Calculated properties

barium platinum oxide BaPtO3 [P63mc, #186] by r²SCAN => avg. Bader charge (Ba) 1.65 e, avg. Bader charge (Pt) 1.44 e, avg. Bader charge (O) -1.03 e
intermetallic Zr5Ru4Zn [P4/mmm, #123] by r²SCAN => K_0 171 GPa
palladium arsenide Pd6As [P4/mmm, #123] by r²SCAN => plasma frequency ω_p 4.54 eV, RMS Fermi velocity 4.62 ×10⁵ m/s, bulk resistivity × electron mean free path 11.8 ×10⁻¹⁶ Ω m², plasma frequency along the direction where it is lowest 4.17 eV, maximum plasma frequency 4.71 eV, ρ_0λ along the best axis 11.3 ×10⁻¹⁶ Ω m²
zirconium bismuth antimonide Zr2BiSb2 [P4/mbm, #127] by r²SCAN => Zr 4d partial density of states at the Fermi level per eV per Zr atom 0.64, Bi 6s partial density of states at the Fermi level per eV per Bi atom 0.007, Bi 6p partial density of states at the Fermi level per eV per Bi atom 0.56, Sb 5s partial density of states at the Fermi level per eV per Sb atom 0.029, Sb 5p partial density of states at the Fermi level per eV per Sb atom 0.18
CaYPtZn [Amm2] by r²SCAN => bandwidth of hyperbolic dispersion 0.00 eV, mean imaginary dielectric constant ε₂ due to interband transitions at wavelengths of 800 to 2500 nm 48
barium gadolinium iridium oxide Ba3GdIrO6 [R-3c, #167] by r²SCAN => m_e* 1.20 m_e
barium copper tantalum sulfide BaCuTaS4 [P21/m, #11] by r2SCAN+rVV10 => electron DOS effective mass 1.7 m_e, conduction-band effective DOS at 300 K 5.5e+19 cm⁻³, gap to the next-higher conduction band 0.24 eV, effective hole mass 1.2 m_e, m_h* (DOS) 1.7 m_e, effective density of states in the valence band at 300 K 5.3e+19 cm⁻³
RbEuI3 [Cmcm] by r2SCAN+rVV10 => hole eff. mass (a direction) 25 m_e, c-axis hole effective mass 26 m_e
strontium bismuth arsenide SrBiAs [P21/m, #11] by r2SCAN+rVV10 => elastic stiffness constant C46 0.5 GPa
potassium manganese tin bromide KMn2SnBr8 [P-3, #147] by r2SCAN+U+rVV10 => magnitude of the spin contribution to the manganese magnetic moment in the presence of SOC 4.33 μB, magnitude of the spin contribution to the tin magnetic moment in the presence of SOC 0.20 μB, total m_s (with SOC) 9.01 μB per formula unit
K4LiPu3O8 [R-3m] by r²SCAN => minimum Pu–O interatomic distance 2.27 Å, minimum Li–O interatomic distance 2.45 Å, minimum K–O interatomic distance 2.69 Å
intermetallic Ca4CoSn8 [Pmm2, #25] by r²SCAN => theoretical SOC-corrected band gap 0.00 eV